{"formula": "Zr3Ru4Ge4", "sg": "Immm, #71", "xc": "PET-OMAD-S (machine-learned potential)", "remark": "without LO-TO splitting", "top zone-centre optical mode [cm^-1]": 303}
{"formula": "Nb6NiAu", "sg": "Pm-3", "xc": "GGA-PBEsol", "remark": "without LO-TO splitting", "top zone-centre optical mode [cm^-1]": 257}
{"formula": "Ti4AlSn", "sg": "P-6m2, #187", "xc": "SevenNet-0 (machine-learned potential)", "remark": "without LO-TO splitting", "top zone-centre optical mode [cm^-1]": 258}
{"formula": "Ti2Ni7", "sg": "C2/m, #12", "xc": "SevenNet-l3i5 (machine-learned potential)", "remark": "without LO-TO splitting", "top zone-centre optical mode [cm^-1]": 388}
{"formula": "InFeIr2", "sg": "Fm-3m", "xc": "GGA-PBEsol", "remark": "without LO-TO splitting", "top zone-centre optical mode [cm^-1]": 208}
{"formula": "PdNiInSn", "sg": "P4mm, #99", "xc": "SevenNet-0 (machine-learned potential)", "remark": "without LO-TO splitting", "top zone-centre optical mode [cm^-1]": 192}
{"formula": "W6AgSe8", "sg": "R-3, #148", "xc": "GFN1-xTB (tight binding)", "remark": "without LO-TO splitting", "top zone-centre optical mode [cm^-1]": 293}
{"formula": "LuLi6Se8", "sg": "Fm-3m, #225", "xc": "PET-OMat-S (machine-learned potential)", "remark": "without LO-TO splitting", "top zone-centre optical mode [cm^-1]": 408}
{"formula": "Ta8Nb2Pt", "sg": "C2/m, #12", "xc": "PET-OMat-S (machine-learned potential)", "remark": "without LO-TO splitting", "top zone-centre optical mode [cm^-1]": 206}
{"formula": "BaPbSeTe", "sg": "R3m, #160", "xc": "PET-MAD-S 1.6 (machine-learned potential)", "remark": "without LO-TO splitting", "top zone-centre optical mode [cm^-1]": 123}
{"formula": "Pt3SnSb2", "sg": "Cmcm, #63", "xc": "MACE-MPA-0 (machine-learned potential)", "remark": "without LO-TO splitting", "top zone-centre optical mode [cm^-1]": 175}
{"formula": "NaMg3CdP3", "sg": "Pmm2", "xc": "GGA-PBEsol", "remark": "without LO-TO splitting", "top zone-centre optical mode [cm^-1]": 354}
{"formula": "Nb2Mn4GeSi", "sg": "P4/mmm, #123", "xc": "GGA-PBEsol", "remark": "without LO-TO splitting", "top zone-centre optical mode [cm^-1]": 364}
{"formula": "Mn2Ru4SiGe", "sg": "P4/mmm, #123", "xc": "r²SCAN", "remark": "without LO-TO splitting", "top zone-centre optical mode [cm^-1]": 344}
{"formula": "CaF2-type nickel disilicide", "case": "-1.5% equibiaxial strain in (001)", "xc": "r²SCAN", "remark": "without LO-TO splitting", "top zone-centre optical mode [cm^-1]": 351}
{"formula": "Co4AgAl5", "sg": "P4/mmm, #123", "xc": "MACE-MPA-0 (machine-learned potential)", "remark": "without LO-TO splitting", "top zone-centre optical mode [cm^-1]": 362}
{"formula": "BaCa2Pb", "sg": "Cmcm", "xc": "HSE", "remark": "without LO-TO splitting", "top zone-centre optical mode [cm^-1]": 172}
{"formula": "Mn2Co3Au3", "sg": "Pmmm", "xc": "HSE", "remark": "doubtful: it relaxed to a cell whose proportions differ from the given one's by over 8%; without LO-TO splitting", "top zone-centre optical mode [cm^-1]": 221}
{"formula": "Zr2CrMnFe2", "sg": "Cmcm, #63", "xc": "PET-OMat-S (machine-learned potential)", "remark": "without LO-TO splitting", "top zone-centre optical mode [cm^-1]": 295}
{"formula": "KYHfTiO6", "sg": "F-43m, #216", "xc": "GGA-PBEsol", "remark": "without LO-TO splitting", "top zone-centre optical mode [cm^-1]": 887}
{"formula": "LiAlSn2O6", "sg": "Pmm2, #25", "xc": "SevenNet-l3i5 (machine-learned potential)", "remark": "without LO-TO splitting", "top zone-centre optical mode [cm^-1]": 893}
{"formula": "Nb2Fe3Co", "sg": "P63/mmc, #194", "xc": "MACE-MPA-0 (machine-learned potential)", "remark": "without LO-TO splitting", "top zone-centre optical mode [cm^-1]": 270}
{"formula": "tetragonal TlS", "sg": "I4/mcm", "xc": "GGA-PBEsol", "remark": "without LO-TO splitting", "top zone-centre optical mode [cm^-1]": 295}
{"formula": "Ti5Ir3", "sg": "Im-3m, #229", "xc": "GGA-PBEsol", "remark": "without LO-TO splitting", "top zone-centre optical mode [cm^-1]": 305}
{"formula": "AgCr4MnSe8", "sg": "F-43m, #216", "xc": "PET-OMat-S (machine-learned potential)", "remark": "without LO-TO splitting", "top zone-centre optical mode [cm^-1]": 276}
{"formula": "CoPd2", "sg": "Cmcm, #63", "xc": "EAM (force field)", "remark": "without LO-TO splitting", "top zone-centre optical mode [cm^-1]": 238}
{"formula": "Ba5Mg6", "sg": "P-6m2, #187", "xc": "GGA-PBEsol", "remark": "without LO-TO splitting", "top zone-centre optical mode [cm^-1]": 248}
{"formula": "Cu8AgAu", "sg": "P2/m", "xc": "EAM (force field)", "remark": "without LO-TO splitting", "top zone-centre optical mode [cm^-1]": 250}
{"formula": "VCu2", "sg": "Immm", "xc": "PET-OMat-S (machine-learned potential)", "remark": "without LO-TO splitting", "top zone-centre optical mode [cm^-1]": 263}
{"formula": "Ag2MgSiS4", "sg": "Pmn21, #31", "xc": "PET-OMAD-S (machine-learned potential)", "remark": "without LO-TO splitting", "top zone-centre optical mode [cm^-1]": 517}
{"formula": "HgSnSe", "sg": "P3m1, #156", "xc": "DFT-LDA", "remark": "without LO-TO splitting", "top zone-centre optical mode [cm^-1]": 139}
{"formula": "Ta4RhAl", "sg": "I422", "xc": "r²SCAN", "remark": "without LO-TO splitting", "top zone-centre optical mode [cm^-1]": 432}